- InAl3TeSe3 [Cm]: r2SCAN+D3(BJ) (remark: doubtful) electron effective mass 0.40 mₑ
- ZrPt6Si4 [#187]: MACE-MPA-0 (machine-learned potential) cell volume per atom 15 Å³ per atom
- CuPt4 [#87]: r2SCAN-L cell volume per atom 15 Å³ per atom
- AgHg2GaSe4 [#121]: GGA-PBEsol VRH shear modulus G 16.28 GPa, polycrystalline Young's modulus (Hill) 44.49 GPa, C11 69.32 GPa, C12 49.70 GPa, C13 49.11 GPa, C33 65.83 GPa
- Li3Ga [#225], at the lattice parameters of Li3Au: WC DOS near E_F (about ±0.2 eV) 0.385 states/eV per atom, average Fermi velocity 8.275 10⁵ m/s
- MnGa2Al6 [#189]: GGA-PBEsol (remark: doubtful) DOS near E_F (about ±0.2 eV) 0.335 states/eV per atom
- KZn2BO3Cl2 [#155], under biaxial strain of +0.75% in the (0001) plane: r²SCAN cell volume per atom 21 Å³ per atom
- CsYSe2 [#164]: vdW-DF2 cell volume per atom 35 Å³ per atom